Calculated properties

When the reaction SiH3(NiPr2) → SiH3* + NiPr2* (SiH3(NiPr2) = (diisopropylamino)silane) at a full inhibitor layer of aniline (bound by aniline → C6H6N* + ½ H2; 2.7 per nm²) on W (110), bare (in-plane cell area 1.48 nm²) is calculated with optB88-vdW//r2SCAN+rVV10 (remark: not checked against measurements; from a constrained structure, not a true saddle; the inhibitors move aside, over an unknown barrier), the TS energy relative to separated reactants is 1.71 eV, the activation barrier relative to the adsorbed state is 3.24 eV and the change in transition-state energy due to the inhibitor (inhibited − uninhibited, most favorable site on each) is 4.12 eV.
We ran ωB97M-V//r2SCAN+rVV10 on the reaction O-H* + HfCl4 → O-HfCl3* + HCl at a full inhibitor layer of 1,2-ethanedithiol (bound by ethanedithiol + OH* → C2H5S2* + H2O; 3.3 per nm²), less one molecule per cell, on amorphous HfO2 with 6.7×10¹⁴ OH/cm² (in-plane cell area 1.19 nm²) (remark: not checked against measurements; an unconfirmed saddle; one patch of a glass that a learned potential made) and found that its TS energy relative to separated reactants is -0.41 eV, its activation barrier relative to the adsorbed state is 1.13 eV and its change in transition-state energy due to the inhibitor (inhibited − uninhibited, most favorable site on each) is 1.19 eV.